Computed values

W<sub>2</sub>MoO<sub>9</sub> (No. 65), sheared by +3.38% between the [001] and [100] axes; DFT (PBEsol); average nearest-neighbor distance ⟨d<sub>NN</sub>⟩: 1.898 Å; shortest O–neighbor distance in the first coordination shell: 1.895 Å; maximum first-shell bond length around oxygen: 1.904 Å
NbSnS4, sheet, +1.5% uniaxial strain in its plane, at right angles to a shortest lattice vector, other dimensions held; DFT (PBEsol); average nearest-neighbor distance ⟨d<sub>NN</sub>⟩: 2.488 Å; distance between the outermost atomic planes: 2.857 Å; shortest S–neighbor distance in the first coordination shell: 2.466 Å; maximum first-shell bond length around sulfur: 2.641 Å
AlB2N3 (Cm), +1.2% shear strain between [010] and [100]; rev-vdW-DF2; average nearest-neighbor distance ⟨d<sub>NN</sub>⟩: 1.543 Å; shortest B–neighbor distance in the first coordination shell: 1.480 Å; maximum first-shell bond length around boron: 1.491 Å
HfGeO4 (I-4m2), on the lattice of HfSiO4; DFT (LDA); average nearest-neighbor distance ⟨d<sub>NN</sub>⟩: 1.861 Å; ⟨d<sub>NN</sub>⟩ (Ge site, 6-fold coordination): 1.856 Å
TiO2 (P6222); DFT (PBE) (remark: doubtful); average nearest-neighbor distance ⟨d<sub>NN</sub>⟩: 1.822 Å; ⟨d<sub>NN</sub>⟩ (Ti site, 4-fold coordination): 1.822 Å
PbZnS<sub>2</sub> (No. 166), fixed PbCdS<sub>2</sub> cell; DFT (PBEsol); average nearest-neighbor distance ⟨d<sub>NN</sub>⟩: 2.748 Å; ⟨d<sub>NN</sub>⟩ (Zn site, 6-fold coordination): 2.665 Å
stannous fluoride (No. 225), fixed PbF<sub>2</sub> cell; DFT (LDA); average nearest-neighbor distance ⟨d<sub>NN</sub>⟩: 2.514 Å; ⟨d<sub>NN</sub>⟩ (Sn site, 8-fold coordination): 2.514 Å
Sc<sub>3</sub>LuN (No. 221), fixed Sc<sub>3</sub>InN cell; DFT (PBEsol); average nearest-neighbor distance ⟨d<sub>NN</sub>⟩: 2.393 Å; ⟨d<sub>NN</sub>⟩ (Lu site, 12-fold coordination): 3.125 Å
MnFePtNi (No. 47), biaxially strained by -2.4% in the (001) plane, cell otherwise fixed; DFT (PBEsol); average nearest-neighbor distance ⟨d<sub>NN</sub>⟩: 2.519 Å; shortest Pt–neighbor distance in the first coordination shell: 2.519 Å; maximum first-shell bond length around platinum: 2.565 Å
cubic NaBaTiBiO₆ (F4̄3m, No. 216), on the lattice of NaBaZrBiO6; DFT (r2SCAN); average nearest-neighbor distance ⟨d<sub>NN</sub>⟩: 2.214 Å; ⟨d<sub>NN</sub>⟩ (Ti site, 6-fold coordination): 2.015 Å
InAlNAs (No. 156), fixed InGaNAs cell; DFT (PBE); average nearest-neighbor distance ⟨d<sub>NN</sub>⟩: 2.127 Å; mean distance between the Al site and its first-shell neighbors: 1.892 Å
Li<sub>2</sub>PtSb (No. 216); DFT (PBEsol); average nearest-neighbor distance ⟨d<sub>NN</sub>⟩: 2.718 Å; unit-cell edge length a: 6.277 Å; ⟨d<sub>NN</sub>⟩ (Sb site, 8-fold coordination): 2.718 Å
aluminum nitride, ultrathin sheet; DFT (PBE); average nearest-neighbor distance ⟨d<sub>NN</sub>⟩: 1.807 Å; distance between the outermost atomic planes: 0.000 Å; unit-cell edge length a: 3.130 Å; ⟨d<sub>NN</sub>⟩ (Al site, 3-fold coordination): 1.807 Å
zinc telluride, biaxially strained by -1.5% in the (001) plane, cell otherwise fixed; DFT (PBE); average nearest-neighbor distance ⟨d<sub>NN</sub>⟩: 2.648 Å; shortest Zn–neighbor distance in the first coordination shell: 2.648 Å; maximum first-shell bond length around zinc: 2.648 Å
TiAg (P4/nmm), on the lattice of TiCu; DFT (PBE); average nearest-neighbor distance ⟨d<sub>NN</sub>⟩: 2.638 Å; ⟨d<sub>NN</sub>⟩ (Ag site, 9-fold coordination): 2.694 Å
AgInCuSn (No. 6), uniaxial ε_[001] = -3%, ε<sub>⊥</sub> = 0; DFT (PBEsol); average nearest-neighbor distance ⟨d<sub>NN</sub>⟩: 2.689 Å; shortest Ag–neighbor distance in the first coordination shell: 2.676 Å; maximum first-shell bond length around silver: 3.295 Å
Zr3HfO8 (Amm2), -3% uniaxial strain along [100], other dimensions held; DFT (PBE); average nearest-neighbor distance ⟨d<sub>NN</sub>⟩: 2.058 Å; shortest Zr–neighbor distance in the first coordination shell: 2.052 Å; maximum first-shell bond length around zirconium: 2.080 Å
Ta<sub>3</sub>Sn (No. 194), fixed V<sub>3</sub>Sn cell; DFT (PBEsol); average nearest-neighbor distance ⟨d<sub>NN</sub>⟩: 2.733 Å; ⟨d<sub>NN</sub>⟩ (Ta site, 12-fold coordination): 2.768 Å
SrAl<sub>2</sub>TiO<sub>6</sub> (No. 123), fixed BaAl<sub>2</sub>TiO<sub>6</sub> cell; DFT (PBEsol); average nearest-neighbor distance ⟨d<sub>NN</sub>⟩: 1.988 Å; ⟨d<sub>NN</sub>⟩ (Sr site, 12-fold coordination): 2.757 Å
MgCd<sub>2</sub>ZnSe<sub>4</sub> (No. 38), uniaxial ε_[100] = -3.6%, ε<sub>⊥</sub> = 0; DFT (PBEsol); average nearest-neighbor distance ⟨d<sub>NN</sub>⟩: 2.493 Å; shortest Cd–neighbor distance in the first coordination shell: 2.587 Å; maximum first-shell bond length around cadmium: 2.619 Å
KNaFeF4 (Amm2), on the lattice of KNaMnF4; DFT (PBEsol); average nearest-neighbor distance ⟨d<sub>NN</sub>⟩: 2.168 Å; ⟨d<sub>NN</sub>⟩ (Fe site, 6-fold coordination): 2.052 Å
AgCu2Al3 (P2/m), +0.75% shear strain between [100] and [010]; DFT (r2SCAN); average nearest-neighbor distance ⟨d<sub>NN</sub>⟩: 2.606 Å; shortest Ag–neighbor distance in the first coordination shell: 2.643 Å; maximum first-shell bond length around silver: 2.838 Å
InScO<sub>3</sub> (No. 194), fixed InAlO<sub>3</sub> cell; DFT (PBEsol); average nearest-neighbor distance ⟨d<sub>NN</sub>⟩: 1.975 Å; ⟨d<sub>NN</sub>⟩ (Sc site, 5-fold coordination): 1.927 Å
Sn<sub>4</sub>Ge<sub>7</sub>Si (No. 156), sheared by +1.5% between the [0001] and [11-20] axes; DFT (r2SCAN); average nearest-neighbor distance ⟨d<sub>NN</sub>⟩: 2.524 Å; shortest Sn–neighbor distance in the first coordination shell: 2.585 Å; maximum first-shell bond length around tin: 2.837 Å